Computed values

When AuAlS₂ (gold aluminum sulfide) [P4₂/m] is calculated with DFT-LDA (remark: doubtful: it includes the strain energy of another functional's geometry), the relative total energy (R-3m phase taken as zero) is 134.0 meV per atom. When boron monoselenide (BSe) [P6₃/mmc] is calculated with vdW-DF3-opt2 (remark: doubtful: it includes the strain energy of another functional's geometry), the relative total energy (R-3m phase taken as zero) is 1159 meV per atom.